Task: estimate the HSE06 result for Cu3Au-type PtCu₃ (+2.4% biaxial strain in the (001) plane, other dimensions held).
Answer: lowest zone-centre optic mode frequency (negative when imaginary) 125.1 cm^-1

Q: What does PBEsol give for Hf2PdN in R3m?
A: The near-Fermi-level density of states (DOS, window half-width ≈ 0.2 eV) is 0.584 states/eV per atom, the Fermi-surface average of vF is 3.123 10⁵ m/s, the Voigt–Reuss–Hill shear modulus is 75.79 GPa, the Hill-averaged Young's modulus is 200.9 GPa, the C11 is 292.4 GPa and the C12 is 145.1 GPa.

Q: What does r2SCAN+rVV10 give for montroydite (HgO) in Pnma, no. 62 (+1.12% shear strain between [100] and [001]) (remark: doubtful: the k-points may have missed a band edge, or a crossing of bands)?
A: The calculated minimum vertical band gap is 1.968 eV.

Task: estimate the rev-vdW-DF2 result for Hg₃Zn₂S₄Te in R3m, no. 160 (on the lattice of Cd3Zn2S4Te).
Answer: calculated band-gap energy 0.00 eV